Computed values

perovskite-phase CaTiO3, (001) film at +3% biaxial strain, space group Pmn21
functional: DFT-LDA
remark: not checked against measurements
calculated band gap: 2.75 eV

Sr-doped, O-deficient tetragonal Hf0.5Zr0.5O2 (P42/nmc) with Sr on 3.12% of cation sites and compensating vacancies on 1.56% of O sites, on a (111) polar-phase template at -3% epitaxial strain, in its own energetically favored orientation, one Zr16Hf15SrO63 quasirandom configuration
functional: HSE06 on r²SCAN+rVV10 geometries
remark: not checked against measurements; the tetragonal cell is distorted, and is tetragonal only on average
calculated band gap (counting any defect levels): 5.41 eV